Simulation summary

rutile-type TiO₂ with 1 Zn and 2 Ta substituted on the Ti sublattice per 8-formula-unit cell (lowest arrangement found, stress-free, space group Immm, the ideal rutile cell's axes a ≤ b) was studied in DFT (LDA) (remark: not checked against measurements), where its lattice constant a equals 4.610 Å, its lattice constant b equals 4.610 Å, its lattice constant c equals 2.962 Å, its volume per formula unit equals 31.46 Å³ and its largest deviation of a cell angle from 90° equals 0.4 degrees.

layered hexagonal GaN alloyed with B (8.33% of the cation sublattice), flat layers imposed (Ga₄₄B₄N₄₈ SQS supercell, one configuration, coherent with wurtzite (0001) at -2% biaxial strain) was studied in DFT-r2SCAN (remark: not checked against measurements), where its lattice constant a equals 3.069 Å and its lattice constant c equals 5.834 Å.